| crystal | case | method | remark | ¹⁷O a_iso [MHz] | principal ¹⁷O HFCC (smallest in magnitude) [MHz] | ¹⁷O hyperfine tensor eigenvalue of second-largest magnitude [MHz] | largest-magnitude principal component of the oxygen-17 hyperfine interaction [MHz] |
|---|---|---|---|---|---|---|---|
| amorphous InGaZnO4 (a-InGaZnO4) | O atom (neighbours Ga at 1.80 Å (which has 3 O), Ga at 1.86 Å (5 O), Zn at 2.00 Å (4 O); 3.19 Å from the defect) at an O vacancy holding one H (charge 0; as H on metal; the missing O was bonded to 2 Ga and 1 Zn; nearest metals Ga at 1.7 Å, Ga at 1.8 Å, Zn at 2.0 Å, Zn at 3.8 Å and In at 3.8 Å) | DFT (r2SCAN) | not checked against measurements; a learned potential made the glass; it may ionize in a larger cell; this form is never the stable one in HSE06 | -60.6 | -45.7 | -45.9 | -90.2 |